Simulation summary

the reaction MoF6* → MoF5* + F* on Mo(321) precovered with 10.8 NH per nm² (1.11 nm² cell) was studied in r2SCAN+rVV10//rev-vdW-DF2 (remark: the same calculation in rev-vdW-DF2 missed its lab check on clean surfaces' barriers; the layer rearranges into a higher form than its reference, and a lower one may exist; further bonds break past the saddle), where its activation energy (Ea) relative to the adsorbed reactant state equals 1.19 eV and its transition-state level on the energy profile, with the gas-phase reactant as zero equals -2.03 eV.
the surface reaction MoF5* → MoF4* + F* on silicon-terminated tetragonal MoSi2(112) precovered with 6.5 CH3/nm² (supercell area of 1.24 nm²) was studied in rev-vdW-DF2 (remark: this method missed its lab check on clean surfaces' barriers; the surface itself rearranges; the layer rearranges into a higher form than its reference, and a lower one may exist; the layer has a lower arrangement that the search missed; the saddle has no imaginary mode on a rigid slab; may include a further rebuilding of the surface), where its activation energy (Ea) relative to the adsorbed reactant state equals 0.30 eV.